Q: What does DFT (PBE) give for Hf<sub>2</sub>Zr<sub>3</sub>Se<sub>10</sub> (space group R-3m, No. 166)?
A: The V/N is 22.3 Å³/atom.

Task: estimate the MACE-MPA-0 (machine-learned potential) result for ZnBi2O6 (space group Pmn21) (-1.2% uniaxial strain along [010]).
Answer: V/N 14.0 Å³/atom